Simulation summary

Compound, Space group, Case, Method, Remark, Conduction band minimum below the vacuum level [eV]
B2 KF, -, "(110)-oriented surface, slab thickness = 13.5 Å", HLE17, -, 0.9
Ba2Si, Pnma, "(001)-oriented surface, slab thickness = 14.9 Å", HSE, -, 1.8
Pb2CdSSe2, I4mm, "(100)-oriented surface, slab thickness = 8.4 Å", HSE, -, 3.5
V2AgO6, P-1, "(100)-oriented surface, slab thickness = 13.8 Å", HISS, doubtful, 6.0
LaH2Cl, -, free-standing 2D crystal, r²SCAN+D3(BJ), -, 3.8
Y3Sc2AlN6, C2/m, "(010)-oriented surface, slab thickness = 14.7 Å", HISS, -, 1.6
K4HgP2, R-3m, "(11-20)-oriented surface, slab thickness = 14.0 Å", r²SCAN, -, 2.0
Ga3Al2As5, I-4m2, "(100) surface, 6.0 Å film", DFT-LDA, -, 4.9
Rb2NiAs2, Cmcm, "(100)-oriented surface, slab thickness = 13.5 Å", HISS, -, 2.1
KLiZnTe2, I-4m2, "(100)-oriented surface, slab thickness = 4.3 Å", r²SCAN, -, 2.4
BaCdBiF, -, "(100) thin film, ~9 Å thick, indexed on the ordered crystal's axes", HSE, -, 2.2
Pb5STe4, C2/m, "(100)-oriented surface, slab thickness = 12.9 Å", r²SCAN, -, 3.9
Ca2GeS4, Fddd, "(001) surface, 3.8 Å film", r²SCAN, -, 3.4
SrCaNI, R-3m, "(11-20)-oriented surface, slab thickness = 3.9 Å", HSE, -, 1.7
AlSe, -, sheet, r²SCAN, -, 3.1
Sr3V2O8, C2, "(100)-oriented surface, slab thickness = 8.7 Å", HSE, -, 2.2
ZnMoO4, C2/c, "free-standing 2D crystal, 1L", HSE, -, 4.3
WVO4, P-421m, "(001)-oriented surface, slab thickness = 11.1 Å", HSE, doubtful, 5.1
NaSrAs, F-43m, "(110)-oriented surface, slab thickness = 7.6 Å", optB88-vdW, -, 3.2
RbTlI2, R3m, "(11-20)-oriented surface, slab thickness = 9.8 Å", r²SCAN, -, 1.8
BaPdO3, C2/m, "(010)-oriented surface, slab thickness = 11.3 Å", GGA-PBEsol, -, 3.9
Rb2TeBr6, I4/m, "(101) surface, 18.6 Å film", DFT-LDA, -, 4.2
CaInBr3, -, "(010) thin film, roughly 14 Å in thickness, outermost In sites occupied by Ag", r²SCAN, -, 3.0
MoSSe, -, "P_{S} in a sheet, substituted fraction x = 1/12", r²SCAN, doubtful, 5.7
CsHS2O7, P-1, "(010)-oriented surface, slab thickness = 7.6 Å", GGA-PBEsol, -, 2.3
In2Ga2Se5Te, Cm, "free-standing 2D crystal, 1L", BEEF-vdW, doubtful, 5.3
BiF3, Pnma, "(100) surface, 9.8 Å film", vdW-DF3-opt1, -, 3.3
Cd2HgSSe2, P3m1, "(11-20)-oriented surface, slab thickness = 6.4 Å", HSE, -, 4.0
Ca2ZnNAs, P21/m, "(010)-oriented surface, slab thickness = 5.7 Å", HSE, -, 2.6
Pb3Sn2Se2Te3, C2/m, "(100)-oriented surface, slab thickness = 6.4 Å", GGA-PBEsol, -, 4.2
AgCuS, Pnma, "(100)-oriented surface, slab thickness = 15.9 Å", r²SCAN+D3(BJ)-ATM, -, 2.9
Cd2ZnTe3, C2, "(100) surface, 20.2 Å film", GAM, -, 4.0